Calculated properties

A Ga atom (bonded to 4 O; 3.97 Å from the defect) at an O vacancy (charge +2; the missing O was bonded to 3 In and 1 Ga; nearest metals Ga at 2.2 Å, In at 2.2 Å, In at 2.3 Å, In at 2.6 Å and Ga at 3.4 Å) in amorphous InGaZnO4 was studied in r2SCAN (remark: not checked against measurements; a learned potential made the glass; without the cell's charged background, about 0.2 eV higher per unit of positive charge; with the core hole its sign may differ), where its initial-state contribution to the Ga 1s binding energy shift from the average over Ga atoms in the defect-free film equals 0.33 eV and its Ga 1s binding energy shift in the initial-state approximation, relative to the same atom without the defect equals 0.17 eV.
Within r2SCAN, a Ga atom (bonded to 4 O; 3.61 Å from the defect) at interstitial H (charge -1; as H on metal; nearest metals In at 1.7 Å, In at 3.1 Å, In at 3.3 Å, Ga at 3.6 Å and Zn at 3.7 Å) in amorphous mixed oxide of indium, gallium and zinc in the atomic proportions 3:1:2 (remark: not checked against measurements; a learned potential made the glass; usually not the lowest form at this charge; without the cell's charged background, about 0.2 eV higher per unit of positive charge; with the core hole its sign may differ) is found to have an initial-state contribution to the Ga 1s binding energy shift from the average over Ga atoms in the defect-free film of 0.07 eV and a Ga 1s binding energy shift in the initial-state approximation, relative to the same atom without the defect of -0.01 eV.
Within r2SCAN, a Ga atom (bonded to 5 O; 2.47 Å from the defect) at an O vacancy holding two H (charge +2; as one H on metal and a hydroxyl; the missing O was bonded to 1 In, 1 Ga and 2 Zn; nearest metals Ga at 1.7 Å, Zn at 2.1 Å, Zn at 2.3 Å, In at 2.8 Å and Ga at 3.5 Å) in amorphous mixed oxide of indium, gallium and zinc in the atomic proportions 1:3:2 (remark: not checked against measurements; a learned potential made the glass; without the cell's charged background, about 0.2 eV higher per unit of positive charge; with the core hole its sign may differ) is found to have an initial-state contribution to the Ga 1s binding energy shift from the average over Ga atoms in the defect-free film of 0.71 eV and a Ga 1s binding energy shift in the initial-state approximation, relative to the same atom without the defect of 0.52 eV.
A Ga atom (bonded to 4 O; 3.59 Å from the defect) at interstitial H (charge -1; as a hydroxyl; nearest metals Ga at 2.5 Å, Ga at 2.5 Å, Zn at 2.6 Å, Zn at 2.7 Å and Ga at 3.1 Å) in a-GaZnO (Ga:Zn = 2:1) was studied in r2SCAN (remark: not checked against measurements; a learned potential made the glass; metals trap two of the electrons, and in HSE06 such forms are almost never as stable as charge +1; includes a lasting rearrangement of the glass; without the cell's charged background, about 0.2 eV higher per unit of positive charge; with the core hole its sign may differ), where its initial-state contribution to the Ga 1s binding energy shift from the average over Ga atoms in the defect-free film equals -0.17 eV and its Ga 1s binding energy shift in the initial-state approximation, relative to the same atom without the defect equals 0.04 eV.
A Ga atom (bonded to 4 O; 3.96 Å from the defect) at interstitial H (charge -1; as a hydroxyl; nearest metals Zn at 2.3 Å, Zn at 2.3 Å, Zn at 2.5 Å, In at 2.7 Å and In at 3.1 Å) in amorphous mixed oxide of indium, gallium and zinc in the atomic proportions 4:2:3 was studied in r2SCAN (remark: not checked against measurements; a learned potential made the glass; it may ionize in a larger cell; metals trap two of the electrons, and in HSE06 such forms are almost never as stable as charge +1; without the cell's charged background, about 0.2 eV higher per unit of positive charge; with the core hole its sign may differ), where its initial-state contribution to the Ga 1s binding energy shift from the average over Ga atoms in the defect-free film equals -0.02 eV and its Ga 1s binding energy shift in the initial-state approximation, relative to the same atom without the defect equals -0.02 eV.
Within r2SCAN, a Ga atom (bonded to 5 O; 3.84 Å from the defect) at an O vacancy (charge +2; the missing O was bonded to 3 Ga; nearest metals Ga at 1.8 Å, Ga at 2.2 Å, Ga at 2.4 Å, Ga at 2.4 Å and Ga at 3.2 Å) in amorphous Ga2O3 (remark: not checked against measurements; a learned potential made the glass; includes a lasting rearrangement of the glass; without the cell's charged background, about 0.2 eV higher per unit of positive charge; with the core hole its sign may differ) is found to have an initial-state contribution to the Ga 1s binding energy shift from the average over Ga atoms in the defect-free film of 0.14 eV and a Ga 1s binding energy shift in the initial-state approximation, relative to the same atom without the defect of 0.08 eV.
A Ga atom (bonded to 4 O; 3.72 Å from the defect) at an O vacancy (charge 0; the missing O was bonded to 1 In and 2 Ga; nearest metals Ga at 1.4 Å, Ga at 2.0 Å, In at 2.1 Å, Ga at 3.4 Å and Ga at 3.4 Å) in a-InGaO (In:Ga = 1:2) was studied in r2SCAN (remark: not checked against measurements; a learned potential made the glass; with the core hole its sign may differ), where its initial-state contribution to the Ga 1s binding energy shift from the average over Ga atoms in the defect-free film equals 0.03 eV and its Ga 1s binding energy shift in the initial-state approximation, relative to the same atom without the defect equals -0.07 eV.
A Ga atom (bonded to 4 O; 3.87 Å from the defect) at interstitial H (charge -1; as H on metal; nearest metals Zn at 1.6 Å, Ga at 2.2 Å, Ga at 2.4 Å, Ga at 2.9 Å and Ga at 3.0 Å) in amorphous Ga-Zn oxide (Ga:Zn = 1:1) was studied in r2SCAN (remark: not checked against measurements; a learned potential made the glass; usually not the lowest form at this charge; without the cell's charged background, about 0.2 eV higher per unit of positive charge; with the core hole its sign may differ), where its initial-state contribution to the Ga 1s binding energy shift from the average over Ga atoms in the defect-free film equals 0.04 eV and its Ga 1s binding energy shift in the initial-state approximation, relative to the same atom without the defect equals 0.00 eV.
A Ga atom (with a share of the trapped electrons; neighbours O at 1.88, 1.88 and 1.91 Å; nearest metal Ga at 2.53 Å; 1.62 Å from the defect) at an O vacancy (charge 0; the missing O was bonded to 1 In, 2 Ga and 1 Zn; nearest metals Ga at 1.6 Å, Ga at 1.7 Å, Zn at 1.8 Å, In at 2.8 Å and Ga at 3.2 Å) in amorphous mixed oxide of indium, gallium and zinc in the atomic proportions 1:3:6 was studied in r2SCAN (remark: not checked against measurements; a learned potential made the glass; with the core hole its sign may differ), where its initial-state contribution to the Ga 1s binding energy shift from the average over Ga atoms in the defect-free film equals 0.59 eV and its Ga 1s binding energy shift in the initial-state approximation, relative to the same atom without the defect equals 0.16 eV.
Within r2SCAN, a Ga atom (bonded to 4 O; to 5 O without the defect; 3.23 Å from the defect) at an O vacancy (charge 0; the missing O was bonded to 4 In; nearest metals In at 1.9 Å, In at 2.1 Å, In at 2.3 Å, In at 3.0 Å and Ga at 3.2 Å) in a-InGaO (In:Ga = 3:1) (remark: not checked against measurements; a learned potential made the glass; it may ionize in a larger cell; with the core hole its sign may differ) is found to have an initial-state contribution to the Ga 1s binding energy shift from the average over Ga atoms in the defect-free film of 0.11 eV and a Ga 1s binding energy shift in the initial-state approximation, relative to the same atom without the defect of -0.11 eV.
A Ga atom (bonded to 6 O; to 5 O without the defect; 3.80 Å from the defect) at an O vacancy holding one H (charge +1; as H on metal; the missing O was bonded to 1 In, 1 Ga and 1 Zn; nearest metals Ga at 1.8 Å, In at 2.1 Å, Zn at 2.5 Å, Ga at 2.8 Å and Zn at 3.4 Å) in amorphous mixed oxide of indium, gallium and zinc in the atomic proportions 1:2:1 was studied in r2SCAN (remark: not checked against measurements; a learned potential made the glass; without the cell's charged background, about 0.2 eV higher per unit of positive charge; with the core hole its sign may differ), where its initial-state contribution to the Ga 1s binding energy shift from the average over Ga atoms in the defect-free film equals -0.25 eV and its Ga 1s binding energy shift in the initial-state approximation, relative to the same atom without the defect equals 0.04 eV.
A Ga atom (bonded to 4 O; 3.99 Å from the defect) at an O vacancy (charge +2; the missing O was bonded to 4 Zn; nearest metals Zn at 2.0 Å, Zn at 2.1 Å, Zn at 2.2 Å, Zn at 2.8 Å and Zn at 3.3 Å) in amorphous mixed oxide of indium, gallium and zinc in the atomic proportions 1:1:4 was studied in r2SCAN (remark: not checked against measurements; a learned potential made the glass; without the cell's charged background, about 0.2 eV higher per unit of positive charge; with the core hole its sign may differ), where its initial-state contribution to the Ga 1s binding energy shift from the average over Ga atoms in the defect-free film equals -0.07 eV and its Ga 1s binding energy shift in the initial-state approximation, relative to the same atom without the defect equals -0.19 eV.
Within r2SCAN, a Ga atom (bonded to 4 O; 3.27 Å from the defect) at an O vacancy (charge +2; the missing O was bonded to 2 Ga and 1 Zn; nearest metals Ga at 2.0 Å, Zn at 2.4 Å, Ga at 2.9 Å, Ga at 3.0 Å and Ga at 3.1 Å) in a-GaZnO (Ga:Zn = 5:1) (remark: not checked against measurements; a learned potential made the glass; includes a lasting rearrangement of the glass; without the cell's charged background, about 0.2 eV higher per unit of positive charge; with the core hole its sign may differ) is found to have an initial-state contribution to the Ga 1s binding energy shift from the average over Ga atoms in the defect-free film of 0.33 eV and a Ga 1s binding energy shift in the initial-state approximation, relative to the same atom without the defect of 0.17 eV.
A Ga atom (bonded to 4 O; 2.72 Å from the defect) at interstitial H (charge -1; as a hydroxyl; nearest metals Ga at 2.5 Å, Ga at 2.5 Å, Ga at 2.7 Å, Ga at 3.0 Å and Ga at 3.1 Å) in amorphous In-Ga oxide (In:Ga = 1:5) was studied in r2SCAN (remark: not checked against measurements; a learned potential made the glass; metals trap two of the electrons, and in HSE06 such forms are almost never as stable as charge +1; includes a lasting rearrangement of the glass; without the cell's charged background, about 0.2 eV higher per unit of positive charge; with the core hole its sign may differ), where its initial-state contribution to the Ga 1s binding energy shift from the average over Ga atoms in the defect-free film equals 0.17 eV and its Ga 1s binding energy shift in the initial-state approximation, relative to the same atom without the defect equals -0.08 eV.
Within r2SCAN, a Ga atom (bonded to 4 O; 3.39 Å from the defect) at an O vacancy holding two H (charge 0; as two H on metals; the missing O was bonded to 2 In and 2 Zn; nearest metals Zn at 1.8 Å, In at 2.2 Å, In at 2.4 Å, Zn at 3.0 Å and Ga at 3.4 Å) in amorphous In-Ga-Zn oxide (In:Ga:Zn = 1:1:2) (remark: not checked against measurements; a learned potential made the glass; with the core hole its sign may differ) is found to have an initial-state contribution to the Ga 1s binding energy shift from the average over Ga atoms in the defect-free film of -0.40 eV and a Ga 1s binding energy shift in the initial-state approximation, relative to the same atom without the defect of 0.06 eV.
Within r2SCAN, a Ga atom (bonded to 4 O; 2.75 Å from the defect) at an O vacancy holding one H (charge -1; as H on metal; the missing O was bonded to 3 In and 1 Ga; nearest metals In at 2.0 Å, Ga at 2.1 Å, In at 2.2 Å, In at 2.4 Å and Ga at 3.2 Å) in amorphous In-Ga oxide (In:Ga = 1:1) (remark: not checked against measurements; a learned potential made the glass; it may ionize in a larger cell; metals trap two of the electrons, and in HSE06 such forms are almost never as stable as charge +1; without the cell's charged background, about 0.2 eV higher per unit of positive charge; with the core hole its sign may differ) is found to have an initial-state contribution to the Ga 1s binding energy shift from the average over Ga atoms in the defect-free film of 0.21 eV and a Ga 1s binding energy shift in the initial-state approximation, relative to the same atom without the defect of 0.01 eV.
A Ga atom (bonded to 4 O; 3.34 Å from the defect) at an O vacancy holding one H (charge -1; as H on metal; the missing O was bonded to 3 In; nearest metals In at 1.8 Å, In at 1.9 Å, In at 2.1 Å, Ga at 3.5 Å and In at 3.7 Å) in amorphous mixed oxide of indium, gallium and zinc in the atomic proportions 3:1:1 was studied in r2SCAN (remark: not checked against measurements; a learned potential made the glass; it may ionize in a larger cell; metals trap two of the electrons, and in HSE06 such forms are almost never as stable as charge +1; without the cell's charged background, about 0.2 eV higher per unit of positive charge; with the core hole its sign may differ), where its initial-state contribution to the Ga 1s binding energy shift from the average over Ga atoms in the defect-free film equals 0.07 eV and its Ga 1s binding energy shift in the initial-state approximation, relative to the same atom without the defect equals 0.05 eV.
A Ga atom (bonded to 5 O; 3.26 Å from the defect) at interstitial H (charge -1; as H on metal; nearest metals Ga at 1.7 Å, Ga at 1.8 Å, In at 2.7 Å, Zn at 3.0 Å and Ga at 3.3 Å) in amorphous In-Ga-Zn oxide (In:Ga:Zn = 2:1:2) was studied in r2SCAN (remark: not checked against measurements; a learned potential made the glass; usually not the lowest form at this charge; without the cell's charged background, about 0.2 eV higher per unit of positive charge; with the core hole its sign may differ), where its initial-state contribution to the Ga 1s binding energy shift from the average over Ga atoms in the defect-free film equals -0.29 eV and its Ga 1s binding energy shift in the initial-state approximation, relative to the same atom without the defect equals 0.05 eV.
A Ga atom (bonded to 4 O; 2.75 Å from the defect) at an O vacancy (charge +2; the missing O was bonded to 1 In and 2 Ga; nearest metals In at 2.1 Å, Ga at 2.6 Å, Ga at 2.7 Å, Zn at 3.2 Å and In at 3.3 Å) in amorphous mixed oxide of indium, gallium and zinc in the atomic proportions 2:1:1 was studied in r2SCAN (remark: not checked against measurements; a learned potential made the glass; without the cell's charged background, about 0.2 eV higher per unit of positive charge; with the core hole its sign may differ), where its initial-state contribution to the Ga 1s binding energy shift from the average over Ga atoms in the defect-free film equals 0.28 eV and its Ga 1s binding energy shift in the initial-state approximation, relative to the same atom without the defect equals 0.22 eV.
Within r2SCAN, a Ga atom (bonded to 5 O; 3.86 Å from the defect) at interstitial H (charge -1; as a hydroxyl; nearest metals Ga at 2.4 Å, Ga at 2.4 Å, Ga at 2.5 Å, In at 2.7 Å and In at 2.9 Å) in amorphous mixed oxide of indium, gallium and zinc in the atomic proportions 1:4:1 (remark: not checked against measurements; a learned potential made the glass; metals trap two of the electrons, and in HSE06 such forms are almost never as stable as charge +1; includes a lasting rearrangement of the glass; without the cell's charged background, about 0.2 eV higher per unit of positive charge; with the core hole its sign may differ) is found to have an initial-state contribution to the Ga 1s binding energy shift from the average over Ga atoms in the defect-free film of 0.27 eV and a Ga 1s binding energy shift in the initial-state approximation, relative to the same atom without the defect of -0.15 eV.